Na2TiTeO6 in R-3, rhombohedral / RPA@r2SCAN / formation energy per atom: -2.10 eV per atom